hafnium zirconate in No. 7, substitutional Y on the Zr site (Y(Zr)), polar orthorhombic phase, Hf and Zr in alternate (001) planes, charge 0, spin 1/2, about C1 symmetry, nucleus: Zr with 7 O at 1.98 to 2.27 Å, 3.12 Å from the atom with the most spin / hybrid DFT (HSE06) (remark: a lower, rearranged state exists; the isotropic part is numerically unsure by about 3 MHz; the isotropic part lacks core polarization) / ⁹¹Zr principal hyperfine coupling constant of smallest magnitude: 2.52 MHz / zirconium-91 principal hyperfine coupling (intermediate in magnitude): 3.21 MHz / zirconium-91 principal hyperfine coupling (largest in magnitude): 3.43 MHz
m-zirconium(IV) oxide, Cl–Ca complex (Cl(O)–Ca(Zr)), charge 0, spin 1/2, on the O site with 3 Zr at a mean 2.09 Å, about C1 symmetry, nucleus: Zr with 6 O at 2.06 to 2.19 Å and 1 Cl at 2.48 Å, 4.42 Å from the atom with the most spin / hybrid DFT (HSE06) (remark: this charge is never the stable one; the isotropic part is numerically unsure by about 3 MHz; the isotropic part lacks core polarization) / ⁹¹Zr principal hyperfine coupling constant of smallest magnitude: -1.18 MHz / zirconium-91 principal hyperfine coupling (intermediate in magnitude): -1.24 MHz / zirconium-91 principal hyperfine coupling (largest in magnitude): -3.21 MHz
monoclinic hafnium(IV) oxide, Zr–La complex (Zr(Hf)–La(Hf)), charge 0, spin 1/2, about C1 symmetry, nucleus: Zr with 7 O at 1.97 to 2.27 Å, part of the defect, 3.89 Å from the atom with the most spin / hybrid DFT (HSE06) (remark: the isotropic part is numerically unsure by about 3 MHz; the isotropic part lacks core polarization) / ⁹¹Zr principal hyperfine coupling constant of smallest magnitude: -0.02 MHz / zirconium-91 principal hyperfine coupling (intermediate in magnitude): 0.19 MHz / zirconium-91 principal hyperfine coupling (largest in magnitude): 0.26 MHz